3C-silicon carbide, W_C center, charge +2, W relaxed off the site, no free-carrier scattering, 1e20 defects/cm³; HSE06 (partly with r2SCAN force constants) + T-matrix and Boltzmann transport (remark: the same calculation in r2SCAN missed its lab check on dopants that give free carriers; from a small supercell, whose images affect the defect strongly); mean rate of pure mass-difference scattering of phonons by defects at 2 THz: 4.0 ns⁻¹; mean rate of pure mass-difference scattering of phonons by defects at 3 THz: 50 ns⁻¹; mean rate of pure mass-difference scattering of phonons by defects at 4 THz: 710 ns⁻¹; mean rate of pure mass-difference scattering of phonons by defects at 6 THz: 140 ns⁻¹; mean rate of pure mass-difference scattering of phonons by defects at 8 THz: 67 ns⁻¹; mean rate of pure mass-difference scattering of phonons by defects at 12 THz: 78 ns⁻¹